r²SCAN+rVV10 gives the Ir(111)/Pca2_1-Hf0.5Zr0.5O2(111)/Ir(111) junction in short circuit (6 cation planes thick, ordered alloy, fcc Ir strained to fit the film, abrupt single-domain model, polarization counted from cubic fluorite, with 1/2 O removed for each outermost cation at its top interface, polarized away from the top interface, planes counted from the interface that the polarization points away from) (remark: not checked against measurements) a PDOS of cation plane 1 at the Fermi level of 0.082 per eV per cation, a PDOS of cation plane 2 at the Fermi level of 0.0039 per eV per cation, a PDOS of cation plane 3 at the Fermi level of 0.00022 per eV per cation, a PDOS of cation plane 4 at the Fermi level of 0.00019 per eV per cation, a PDOS of cation plane 5 at the Fermi level of 0.0041 per eV per cation and a PDOS of cation plane 6 at the Fermi level of 0.064 per eV per cation.